| Compound | System | Functional | Remark | Distance from the attacked As to the leaving Se [Å] | Distance from the attacked As to the molecule's F [Å] | Distance from the molecule's F to the transferred H [Å] | Distance from the leaving Se to the transferred H [Å] |
|---|---|---|---|---|---|---|---|
| As2Se3 (amorphous) | reaction As-Se + HF → As-F + H-Se of one molecule with one As-Se bond, at one 2.43 Å As–Se bond picked for a low product, with the attacked As bonded to 3 Se, and the leaving Se to 2 As at 88° to the bond, with the molecule next to it before reaction | r2SCAN+rVV10 | a learned potential made the glass | 2.43 | 3.23 | 0.96 | 5.92 |